{"formula": "Bi2Se5Sn2", "sg": "P-3m1, #164", "xc": "r2SCAN+rVV10", "energy separation between the two highest valence bands [eV]": 0.37}
{"formula": "CsLi2P", "sg": "R-3m", "xc": "r2SCAN+rVV10", "energy separation between the two highest valence bands [eV]": 0.00}
{"formula": "coesite (O2Si)", "sg": "C2/c, #15", "xc": "r2SCAN", "energy separation between the two highest valence bands [eV]": 0.04}
{"formula": "C12H12O3", "sg": "P-1, #2", "xc": "r2SCAN+rVV10", "energy separation between the two highest valence bands [eV]": 0.22}
{"formula": "C24H24I2S2Si2", "sg": "P-1", "xc": "r2SCAN+rVV10", "energy separation between the two highest valence bands [eV]": 0.88}
{"formula": "Be3O5Rb4", "sg": "C2/c, #15", "xc": "r2SCAN", "energy separation between the two highest valence bands [eV]": 0.00}
{"formula": "K3P", "sg": "P63/mmc", "xc": "r2SCAN+rVV10", "energy separation between the two highest valence bands [eV]": 0.00}
{"formula": "CaAlNbO5", "sg": "C2/c", "xc": "r2SCAN", "energy separation between the two highest valence bands [eV]": 0.11}
{"formula": "C6H10Cl2N4", "sg": "P21/c, #14", "xc": "r2SCAN+rVV10", "energy separation between the two highest valence bands [eV]": 0.00}
{"formula": "NaTi2(PO4)3", "sg": "R-3c", "xc": "r2SCAN", "energy separation between the two highest valence bands [eV]": 0.09}
{"formula": "C15H10BrFO2S", "sg": "P-1, #2", "xc": "r2SCAN+rVV10", "energy separation between the two highest valence bands [eV]": 0.01}
{"formula": "Br4ILiSn2", "sg": "C2/m, #12", "xc": "r2SCAN+rVV10", "energy separation between the two highest valence bands [eV]": 0.24}
{"formula": "C14H10ClP", "sg": "P21, #4", "xc": "r2SCAN+rVV10", "energy separation between the two highest valence bands [eV]": 0.00}
{"formula": "T2-Al2C2Mg", "xc": "r2SCAN", "energy separation between the two highest valence bands [eV]": 0.17}
{"formula": "MgMo2O7", "sg": "P21, #4", "xc": "r2SCAN", "energy separation between the two highest valence bands [eV]": 0.00}
{"formula": "Pt3S8Te", "sg": "R-3m, #166", "xc": "r2SCAN+rVV10", "energy separation between the two highest valence bands [eV]": 1.19}